First-principles data

At the r²SCAN level, Si3Ge (P-4m2) with P on 12.5% of the Ge sites (1.5×10²¹ cm⁻³) (ordered alloy, periodic array of neutral dopants, at the undoped r2SCAN lattice, no spin-orbit coupling) (remark: the same calculation in HSE06 missed its lab check) shows an optical effective mass along c (undoped host with as many electrons in rigid bands) of 0.491 m_e and an optical effective mass perpendicular to c (undoped host with as many electrons in rigid bands) of 0.447 m_e.

According to r²SCAN, ZnO:Nb (P63mc, [Nb] = 2.6×10²¹ cm⁻³, 6.25% of Zn sites) (neutral dopants in a periodic supercell, undoped r2SCAN lattice parameters, without SOC) (remark: the same calculation in HSE06 missed its lab check) has an optical effective mass along c (undoped host with as many electrons in rigid bands) of 0.570 m_e and an optical effective mass perpendicular to c (undoped host with as many electrons in rigid bands) of 0.592 m_e.

According to r²SCAN, Ga-doped Si₃Ge (P-4m2, 2.08% of Ge sites substituted, 2.5×10²⁰ cm⁻³) (long-range-ordered alloy, regularly spaced neutral dopants, constrained to the pristine r2SCAN cell, no SO coupling) (remark: the same calculation in HSE06 missed its lab check) has an optical effective mass along c (undoped host with as many holes in rigid bands) of 0.314 m_e and an optical effective mass perpendicular to c (undoped host with as many holes in rigid bands) of 0.319 m_e.

At the HSE06 on r²SCAN geometries level, rhombohedral InGaZnO₄ (R3m) with Hf substituting for 11.1% of the Zn (1.4×10²¹ dopants per cm³) (host crystal with unmixed Ga and Zn layers at its undoped r2SCAN lattice constants, regularly spaced neutral dopants, without spin-orbit effects) (remark: this method missed its lab check) shows an optical effective mass along c (undoped host with as many electrons in rigid bands) of 1.05 m_e and an optical effective mass perpendicular to c (undoped host with as many electrons in rigid bands) of 0.514 m_e.

According to TASK on r²SCAN geometries, ZnO:Sc (P63mc, [Sc] = 1.2×10²¹ cm⁻³, 2.78% of Zn sites) (neutral dopants in a periodic supercell, undoped r2SCAN lattice parameters, without SOC) (remark: the same calculation in HSE06 missed its lab check) has an optical effective mass along c (undoped host with as many electrons in rigid bands) of 0.447 m_e and an optical effective mass perpendicular to c (undoped host with as many electrons in rigid bands) of 0.467 m_e.

At the r²SCAN level, InGaZnO4 (R3m) with Si on 6.25% of the Ga sites (7.7×10²⁰ cm⁻³) (crystal with Ga and Zn in separate layers, periodic array of neutral dopants, at the undoped r2SCAN lattice, no spin-orbit coupling) (remark: the same calculation in HSE06 missed its lab check) shows an optical effective mass along c (undoped host with as many electrons in rigid bands) of 0.395 m_e and an optical effective mass perpendicular to c (undoped host with as many electrons in rigid bands) of 0.389 m_e.

At the r²SCAN on r²SCAN+rVV10 geometries level, hexagonal WSe₂ (2H, P63/mmc) with 12.5% Ta occupancy of the W site (2.0×10²¹ Ta atoms/cm³) (layered bulk crystal, periodic neutral dopants, pristine r2SCAN+rVV10 cell, no SOC) (remark: the same calculation in HSE06 missed its lab check) shows an optical effective mass along c (undoped host with as many holes in rigid bands) of 1.45 m_e and an optical effective mass perpendicular to c (undoped host with as many holes in rigid bands) of 0.760 m_e.

According to r²SCAN, aluminum-doped P6₃mc ZnO with 2.08% substitution on the zinc sublattice (8.8×10²⁰ dopant atoms/cm³) (neutral dopants in a periodic supercell, undoped r2SCAN lattice parameters, without SOC) (remark: the same calculation in HSE06 missed its lab check) has an optical effective mass along c (undoped host with as many electrons in rigid bands) of 0.425 m_e and an optical effective mass perpendicular to c (undoped host with as many electrons in rigid bands) of 0.444 m_e.